DFT results

pristine Mo(110), band of the antisymmetric N-H stretch of NH2 bonded to two Mo (one mode per cell) at the reacting site after the step NH3 → NH2* + H* (NH3 dissociates at a bond to H), slab model with a cell area of 1.1 nm²; rev-vdW-DF2 (remark: not checked against measurements; the product may have lower forms); IR intensity per cell with the field normal to the surface: 0.1 km/mol
β-Si3N4(0001) with surface densities of 6.0 nm⁻² for OH and 6.0 nm⁻² for NH, band of the rock of CH3 bonded to Si (the highest in wavenumber of 3 such; 3 modes per cell) at the reacting site after the step O-H* + SiMe3(NMe2) → O-SiMe3* + HNMe2, slab model with a cell area of 1.5 nm²; PBEsol (remark: not checked against measurements; the product may have lower forms); IR intensity per cell with the field normal to the surface: 68 km/mol
clean Si0.5Ge0.5(001)(2×1), band of the Si-H stretch of SiH bonded to two Cl and Si (one mode per cell) at the reacting site after the step SiH2Cl2(g) → SiHCl2* + H* (at the two atoms of one dimer (bare Si and bare Si)), slab model with a cell area of 2.5 nm²; rev-vdW-DF2 (remark: not checked against measurements; the product may have lower forms); IR intensity per cell with the field normal to the surface: 0.8 km/mol
(NH2 + H)/Si(100)-(2×1) with one pair on every dimer and all pairs oriented alike along the row, band of the wag of NH2 bonded to Si (3 modes per cell) at the reacting site before the step N-H* + SiMe3(NMe2) → N-SiMe3* + HNMe2, slab model with a cell area of 1.2 nm²; PBEsol (remark: not checked against measurements; rough, from few k-points); infrared intensity per cell, sum of the two in-plane polarizations: 690 km/mol
hydroxylated anatase TiO2(001), with 4.7 terminal OH per nm², band of the Ti-O stretch of OH bonded to Ti (the lower in wavenumber of 2 such; 3 modes per cell), 1.3 nm² cell; r2SCAN+rVV10 (remark: not checked against measurements; the real surface's full reconstruction is left out); IR intensity per cell with the field normal to the surface: 42 km/mol
bare monoclinic HfO2(-111), band of the Mo-O stretch of O bonded to Mo (one mode per cell) at the reacting site after the step MoF6 → MoF5* + F*, 1.3 nm² cell; PBEsol (remark: not checked against measurements; other bonds also changed, which the equation doesn't show; the product may have lower forms; rough, from few k-points); infrared intensity per cell, sum of the two in-plane polarizations: 160 km/mol
hydroxylated α-Al2O3(0001), with 15.3 bridging OH per nm², band of the bend of OH bonded to two Al (mixed with the bend of OH bonded to two Al and Ti; the 3rd highest in wavenumber of 3 such; 2 modes per cell) at the reacting site after the step O-SiMe3* + TiCl4 → O-TiCl3* + SiMe3Cl (earlier: SiMe3(NMe2) binds at O-H and loses NMe2 as HNMe2), 1.4 nm² cell; rev-vdW-DF2 (remark: not checked against measurements; the product may have lower forms; less sure, as it couples to atoms that were held); IR intensity per cell with the field normal to the surface: 28 km/mol
SiO2(101) (α-cristobalite, 4.9 single silanols/nm²), band of the Si-O stretch of O bonded to Hf and Si (mixed with the Hf-O stretch of O bonded to Hf and Si; one mode per cell) at the reacting site before the step O-HfBr3* + NH3 → O-HfBr2(NH2)* + HBr (earlier: HfBr4 binds at O-H and loses Br as HBr), slab model with a cell area of 1.6 nm²; HSE06-D3(BJ) (remark: not checked against measurements); IR intensity per cell with the field normal to the surface: 400 km/mol
pristine Ru(0001), band of the bend of CH bonded to two C and Ru (mixed with the C-C stretch of CH bonded to two C and Ru; the 3rd highest in wavenumber of 7 such; one mode per cell) at the reacting site after the step C5H5* → C5H4* + H* (earlier: Cp is adsorbed alone), slab model with a cell area of 1.0 nm²; PBEsol (remark: not checked against measurements; the product may have lower forms); IR intensity per cell with the field normal to the surface: 0.2 km/mol
amorphous InGaZnO4 surface carrying 6.9 × 10¹⁴ OH/cm², band of the O-H stretch of weakly hydrogen-bonded OH bonded to Ga and W (one mode per cell) at the reacting site after the step O-H* + WF6 → O-WF5* + HF, slab model with a cell area of 1.2 nm²; rev-vdW-DF2 (remark: not checked against measurements; one small patch, and a learned potential made the glass; the product may have lower forms); IR intensity per cell with the field normal to the surface: 53 km/mol
(001) face of germanium (2×1 structure, rest of the surface covered with Cl), band of the Ge-Si stretch of SiH3 bonded to Ge (one mode per cell) at the reacting site after the step SiH4(g) → SiH3* + H* (at the two atoms of one dimer (bare Ge and bare Ge)), slab model with a cell area of 2.6 nm²; rev-vdW-DF2 (remark: not checked against measurements; the product may have lower forms); IR intensity per cell with the field normal to the surface: 0.2 km/mol
bare Rh(111), band of the Mo-O stretch of O bonded to Mo and Rh (one mode per cell) at the reacting site after the step MoO2Cl* → MoO2* + Cl* (earlier: MoO2Cl2 dissociates at its bond to Cl), 1.0 nm² cell; PBEsol (remark: not checked against measurements; the product may have lower forms); IR intensity per cell with the field normal to the surface: 0.0 km/mol
Ir(111) with 0.25 ML of O in fcc hollows, (2×2), band of the skeletal bend at CH bonded to two C and Ir (the 2nd highest in wavenumber of 4 such; one mode per cell) at the reacting site after the step RuCp2 → Ru(C5H5)* + C5H5*, slab model with a cell area of 1.0 nm²; PBEsol (remark: not checked against measurements; the product may have lower forms); IR intensity per cell with the field normal to the surface: 0.0 km/mol
hydroxylated m-ZrO2(-111) surface at a bridging OH coverage of 4.5 nm⁻², band of the bend of OH bonded to Hf and Zr (mixed with the Hf-O stretch of O bonded to Hf and Zr; bend of OH bonded to Zr; the 2nd highest in wavenumber of 3 such; one mode per cell) at the reacting site after the step O-HfCl3* + H2O → O-HfCl2(OH)* + HCl (earlier: HfCl4 binds at O-H and loses Cl as HCl), slab model with a cell area of 1.3 nm²; rev-vdW-DF2 (remark: not checked against measurements; the product may have lower forms); IR intensity per cell with the field normal to the surface: 120 km/mol